DFT results

With r2SCAN meta-GGA, we obtain for YCoNi (Imma) a D_calc of 7.46 g cm⁻³, an energy above the convex hull of competing phases of 60 meV/atom, a cohesive energy Ec of 4.71 eV per atom and a Fermi-level density of states of 0.71 per eV per atom. Calculations on Mn3O2F4 (P42/mnm) with r²SCAN+U yield a D_calc of 4.25 g cm⁻³ and an energy above the convex hull of competing phases of 30 meV/atom. Calculations on ZrSnO3 (R-3) with r2SCAN meta-GGA yield a D_calc of 4.70 g cm⁻³, an energy above the convex hull of competing phases of 136 meV/atom and a cohesive energy Ec of 6.16 eV per atom. Calculations on potassium cuprate(III) (Cmcm) with r²SCAN+U yield a D_calc of 3.24 g cm⁻³ and an energy above the convex hull of competing phases of -39 meV/atom.